Task: estimate the optB88-vdW//rev-vdW-DF2 result for the reaction Ti(N(CH3)2)2Cl2* → Ti(N(CH3)2)2Cl* + Cl* on Al-terminated Al3Ti(110) precovered with 8.6 C per nm² (1.4 nm² cell) (remark: the same calculation in rev-vdW-DF2 missed its lab check on clean surfaces' barriers; the surface itself rearranges; the layer rearranges into a lower form than its reference; it may split as it lands; the layer has a lower arrangement that the search missed; the barrier may be too high, as the path starts above the reactants' lowest state; counts from the reactant's rearranged layer; may include a further rebuilding of the surface; the barrier may be too low, as DFT didn't follow the whole path).
Answer: E_a from the adsorbed reactant 0.57 eV

Q: What does r2SCAN with semicore states give for an O atom (bonded to 3 Ga at 1.82 to 1.98 Å) (the lower in coupling of 2 such) in gallium zinc oxide (amorphous, 5 Ga per 1 Zn) (defect-free, quenched sample 6) (remark: such values missed their lab check; a learned potential made the glass)?
A: The C_Q(¹⁷O) is 5.23 MHz.